MgSn$_2$I$_3$Br$_3$ [P31m], 1 + 1 superlattice by PET-OMat-S+D3(BJ) (machine-learned potential) → volume 34.6 Å³ per atom
CoPtGeSi [P4mm] by PBE → volume 14.0 Å³ per atom